{"compound": "w-AlN", "system": "substitutional Pt impurity at the Al site (Pt(Al)), charge -1, spin 1, about Cs symmetry", "method": "r²SCAN on HSE06 geometries", "integrated spin density summed over all Al sites [electrons]": 0.10, "integrated spin density summed over all N sites [electrons]": 0.80, "integrated spin density summed over all Pt sites [electrons]": 1.09}
{"compound": "cubic AlSc", "space_group": "Pm-3m", "system": "Re diffusing by the vacancy mechanism, on Al's site, paired with a vacancy of Al", "method": "RPBE on r²SCAN geometries", "remark": "the same calculation in r2SCAN missed its lab check", "activation energy of diffusion at a fixed vacancy concentration [eV]": 2.74}
{"compound": "isolated Ni atom dissolved in low-density a-SiO₂", "system": "charge 0, mean over cells", "method": "r2SCAN", "remark": "the glass is a bond-switching model", "Ni Bader charge, initial configuration of migration [e]": 0.12, "initial-state total magnetic moment for migration [Bohr magnetons]": 0.0, "closest-atom distance from Ni at the starting site for migration [angstrom]": 1.75, "strain energy of the amorphous host at the initial state of the hop [eV]": 4.56}
{"compound": "3C-CSi", "system": "substitutional Mn impurity at the Si site (Mn(Si)), 3C polytype, charge -2, spin 5/2, about Td symmetry, nucleus: C with 4 Si at 1.87 to 1.90 Å, 4.78 Å from the atom with the most spin, mean of 12 alike", "method": "r²SCAN on HSE06 geometries", "remark": "in a test radical the isotropic part was over 25% off the all-electron value", "¹³C Fermi contact term a [MHz]": 3.56, "¹³C anisotropic hyperfine parameter b (A∥ = a + 2b) [MHz]": 0.28}
{"compound": "beta-Ga2O3", "space_group": "C2/m", "system": "Mg on Ga's site next to interstitial Ga, charge 0, on the Ga site with 6 O at 1.94 to 2.08 Å", "method": "r2SCAN", "Bader atomic charge at a single Ga site (distance to defect centre: 1.3 Å) [e]": 1.21, "Bader atomic charge at a single O site (distance to defect centre: 1.6 Å) [e]": -1.34, "Bader atomic charge at a single O site (distance to defect centre: 1.7 Å) [e]": -1.33, "Bader atomic charge at a single O site (distance to defect centre: 2.0 Å) [e]": -1.33, "q_Bader(O) averaged over 3 atoms 2.7 Å from the defect center [e]": -1.36, "Bader atomic charge at a single Ga site (distance to defect centre: 2.8 Å) [e]": 1.41}
{"compound": "adsorbed CH₃C(CH)CHC(CH₂)CH₃ on Ru(10-15) with preadsorbed O at 13.3 atoms/nm²", "system": "1.35 nm² cell", "method": "RPBE//rev-vdW-DF2", "remark": "the same calculation in rev-vdW-DF2 missed its lab check on clean surfaces; the layer rearranges into a higher form than its reference, and a lower one may exist; the search may have missed a lower arrangement of the layer", "reaction energy of formation from gaseous CH₄ and gaseous H₂ [eV]": 10.52, "E_ads − E_ads(clean surface), positive if weaker [eV]": 3.59}
{"compound": "monoclinic ZrO2", "space_group": "P21/c", "system": "Mg on Zr's site next to Nb on Zr's site, charge -2, spin 1/2, about C1 symmetry, nucleus: O with 1 Nb at 2.01 Å and 2 Zr at 2.09 to 2.14 Å, 2.01 Å from the atom with the most spin", "method": "PBEsol on HSE06 geometries", "remark": "the sign means little, as η is near 1", "¹⁷O NQCC [MHz]": -1.26}
{"compound": "monoclinic HfO₂", "space_group": "P2₁/c", "system": "substitutional Pd impurity at the Hf site (Pd(Hf)), charge +1, spin 1/2, about C1 symmetry, nucleus: O with 1 Pd at 2.01 Å and 2 Hf at 2.32 to 2.33 Å, with the most spin", "method": "PBEsol on HSE06 geometries", "¹⁷O Fermi contact term [MHz]": -22.5, "¹⁷O dipolar hyperfine coupling T (A∥ = a_iso + 2T) [MHz]": -78.0, "¹⁷O NQCC [MHz]": -4.98, "atomic spin population (Voronoi partitioning) [electrons]": 0.538}
{"compound": "a single Hf adatom on monolayer h-BN", "method": "transition-state theory on HSE06//r²SCAN+rVV10 with r²SCAN+rVV10's prefactor", "remark": "the same calculation in r2SCAN+rVV10 missed its lab check on barriers", "per-path rate constant for hopping in the lowest-barrier direction at 25 °C [s⁻¹]": 7.2e+10}
{"compound": "α-cristobalite SiO2(101) with 4.9 single silanols per nm²", "system": "band of the O-H stretch of weakly hydrogen-bonded OH bonded to Si (the higher in wavenumber of 2 such; 2 modes per cell) at the reacting site before the step O-H* + RuCp2 → O-Ru(C5H5)* + CpH, 1.6 nm² cell", "method": "r²SCAN+rVV10", "remark": "such values missed their lab check in r2SCAN+rVV10; rough for a hydrogen-bonded group", "Morse-corrected vibrational frequency [1/cm]": 3582}
{"compound": "As on the Ga site near the interface of Al₂O₃ on As-terminated GaAs(001)", "system": "8.1 Å into the GaAs from interface 2, the lower As-terminated (001) face of GaAs against Al2O3, at a site bonded to 4 As", "method": "TASK", "remark": "one site in one model; the same calculation in HSE06 missed its lab check", "(+2/+1) charge transition level above the VBM of GaAs [eV]": 0.28, "(+1/0) charge transition level above the VBM of GaAs [eV]": 0.68}
{"compound": "Si(100)-(2×1) with F-saturated dimers (1 F on each dimer Si)", "system": "one impact of a neutral 25 eV F atom, incident along the normal, on a line that passes 1.31 Å from Si 2.5 Å below the top and 0.63 Å from Si 3.9 Å below the top, slab at 0 K, depths below the host's highest atom, negative above it", "method": "r²SCAN molecular dynamics", "remark": "one trajectory, not a mean", "nearest-neighbor distance of the projectile at t = 23.9 fs [angstrom]": 2.48, "nearest-neighbor distance of the projectile at t = 27.7 fs [angstrom]": 1.98, "nearest-neighbor distance of the projectile at t = 41.4 fs [angstrom]": 1.12, "nearest-neighbor distance of the projectile at t = 58.6 fs [angstrom]": 2.00, "nearest-neighbor distance of the projectile at t = 213.6 fs [angstrom]": 2.01, "nearest-neighbor distance of the projectile at t = 344.8 fs [angstrom]": 1.50}
{"compound": "tetragonal O₂Ru", "space_group": "P4₂/mnm", "system": "N bound to the Ru vacancy, N next to 1 O, one O atom moved from its own site to a site of Ru", "method": "RPBE on rescaled r²SCAN geometries", "remark": "not checked against measurements; run without spin, though r2SCAN would give the crystal moments", "binding energy of interstitial nitrogen to the vacancy excluding ZPE (positive for attraction) [eV]": 2.59, "energy released when the vacancy captures an interstitial N atom (positive if exothermic, with r²SCAN zero-point correction) [eV]": 2.56}
{"compound": "splitting of chemisorbed CH₃N(CH₃)CH₂CH₂ into adsorbed CH₃N(CH₃)CHCH₂ and a hydrogen adatom on Al-terminated Ni₂Al₃(10-11)", "method": "optB88-vdW//rev-vdW-DF2", "remark": "the same calculation in rev-vdW-DF2 missed its lab check; the barrier may be too low, as DFT didn't follow the whole path", "energy barrier for the surface reaction from the adsorbed initial state [eV]": 1.31}
{"compound": "bond scission in Si₃H₈* to give SiH₃SiH₂* and SiH₃* on Si-terminated Mo₃Si(110) with a pre-existing I adlayer of 5.9 atoms per nm²", "system": "1.35 nm² cell", "method": "rev-vdW-DF2", "remark": "not checked against measurements; it may split as it lands; an adsorbed state may be short-lived", "ΔrE for separately adsorbed species [eV]": 0.48}
{"compound": "MoN", "space_group": "Pnma", "system": "Ca migration by the vacancy mechanism, on Mo's site, paired with a vacancy of Mo, axes b < c < a", "method": "PBEsol on r²SCAN geometries", "remark": "not checked against measurements; the perfect host can distort, which makes this less sure; a structure wasn't relaxed in its final electronic state; activation energies built on it missed their lab check", "activation energy for migration in the [010] direction [eV]": 3.30, "upper bound on Em for in-plane migration in (100) [eV]": 3.61, "upper bound on the 3D migration barrier [eV]": 3.77, "maximum saddle-point energy of the dopant-moving jumps, with the lowest dopant–vacancy pair as zero [eV]": 0.77}